Computed values

[r2SCAN meta-GGA] InGaZnO4 in the amorphous phase, O atom (bonded to 1 Ga and 3 Zn at 1.84 to 2.27 Å), defect-free, melt-quenched sample 7 (remark: such values missed their lab check; a learned potential made the glass): ¹⁷O quadrupole coupling constant (C_Q) = 2.15 MHz, quadrupolar asymmetry = 0.64